DFT results

Compound	Symmetry	Method	Reflectance at a wavelength of 58.4 nm from time-dependent density functional theory [%]	Reflectance at a wavelength of 30.4 nm from time-dependent density functional theory [%]	TDDFT absorption depth at 58.4 nm [nm]	TDDFT absorption depth at 30.4 nm [nm]
monoclinic Zn(SCN)2	C2/m	r²SCAN	6.75	0.31	13.6	40.6